DFT results

[r2SCAN+rVV10//rev-vdW-DF2] reaction O2* → 2 O* on Ru(0001) precovered with 2.0 tmm per nm², 1.02 nm² cell, tmm: trimethylenemethane (remark: the same calculation in rev-vdW-DF2 missed its lab check on clean surfaces' barriers; no saddle, as the path falls straight to the products; the top lies below the separated reactants or products): energy of the proposed path's top above the separately adsorbed products = 3.74 eV